With HSE06, we obtain for Cr incorporated on the Hf sublattice (Cr_{Hf}) in monoclinic HfO₂ (total spin moment of 3 μB in the -1 charge state and 4 μB in the -2 charge state) a mass-weighted displacement ΔQ between charge states -1 and -2 of 6.12 amu^½ Å and a max. atomic displacement, -1/-2 of 0.65 Å.

Calculations on Ag incorporated on the Ga sublattice (Ag_{Ga}) in GaN (total spin moment of 3 μB in the +1 charge state and 2 μB in the 0 charge state) with HSE06 yield a mass-weighted displacement ΔQ between charge states +1 and 0 of 1.30 amu^½ Å and a max. atomic displacement, +1/0 of 0.08 Å.

With r2SCAN, we obtain for Au at a substitutional site (Au_{Si}) in Si (total spin moment of 2 μB in the +1 charge state and 1 μB in the 0 charge state) (remark: the spin is unsure) a mass-weighted displacement ΔQ between charge states +1 and 0 of 1.49 amu^½ Å and a max. atomic displacement, +1/0 of 0.09 Å.

With r2SCAN, we obtain for As incorporated on the Si sublattice neighboring interstitial H (As_{Si}–Hᵢ) in low quartz (SiO₂) (spin state with total moment 1 μB for defect charge +1 and 0 μB for defect charge 0, metastable form of the defect at charge 0) (remark: one charge is never the lowest (negative U)) a mass-weighted displacement ΔQ between charge states +1 and 0 of 4.20 amu^½ Å and a max. atomic displacement, +1/0 of 0.38 Å.

Calculations on Mg incorporated on the Si sublattice neighboring a vacancy on the N sublattice (Mg_{Si}–V_{N}) in β-Si₃N₄ (N site, CN = 3 (Si), d_avg = 1.74 Å, M = 1 μB (q = -2), 0 μB (q = -3)) with HISS (remark: the pair isn't bound at some charges) yield a mass-weighted displacement ΔQ between charge states -2 and -3 of 1.42 amu^½ Å and a max. atomic displacement, -2/-3 of 0.12 Å.

With HISS, we obtain for Tc incorporated on the Si sublattice (Tc_{Si}) in 4H-SiC (at the k site of Si, total magnetic moment 2 μ_B for q = +1 and 1 μ_B for q = 0) a mass-weighted displacement ΔQ between charge states +1 and 0 of 0.69 amu^½ Å and a max. atomic displacement, +1/0 of 0.05 Å.